{"compound": "gaseous Sn(NEtMe)2", "system": "name: bis(ethylmethylamido)tin", "method": "binary-encounter-Bethe (BEB) theory on G0W0 levels//ωB97X-D3(BJ)", "remark": "not checked against measurements", "electron-impact ionization rate constant (Maxwellian EEDF, Te = 2 eV) [m³/s]": 1.3e-15, "electron-impact ionization rate constant (Maxwellian EEDF, Te = 3 eV) [m³/s]": 8.2e-15, "electron-impact ionization rate constant (Maxwellian EEDF, Te = 5 eV) [m³/s]": 4.5e-14, "electron-impact ionization rate constant (Maxwellian EEDF, Te = 10 eV) [m³/s]": 2.1e-13}
{"compound": "wurtzite GaN with Ca on 16.7% of the cation sites and Zr on 16.7% of the cation sites", "system": "(0001) film at -2% biaxial strain, one quasi-random Ga32Ca8Zr8N48 cell, lowest unconstrained path found for polarization reversal in 48 formula units", "method": "r2SCAN+rVV10", "remark": "not checked against measurements", "ferroelectric switching barrier [meV per formula unit]": 65.5}
{"compound": "ordered AlSb0.5As0.5", "space_group": "P-4m2, no. 115", "system": "Bi_As, atomically ordered alloy, growth limit most favourable to defect formation, bismuth and arsenic chemical potentials of 0 and -1.22 eV, respectively, measured from the elements", "method": "r2SCAN+rVV10 with HSE06 band edges", "remark": "the defect may not keep this charge in a larger cell; not checked against measurements", "formation energy E_f of the defect with charge +2 for a Fermi level at the top of the valence band [eV]": 0.95, "formation energy E_f of the defect with charge +1 for a Fermi level at the top of the valence band [eV]": 0.37}
{"compound": "polar orthorhombic (Pca21) HfO2 with Ba on 6.25% of the cation sites and Ta on 12.5% of the cation sites", "system": "stress-free, one quasi-random Hf26Ta4Ba2O64 cell, uniform polarization reversal through the tetragonal structure", "method": "HSE06 on r2SCAN+rVV10 geometries", "remark": "the tetragonal structure is no minimum here, so the path may pass by others", "theoretical energy band gap (at the transition state) [eV]": 4.88}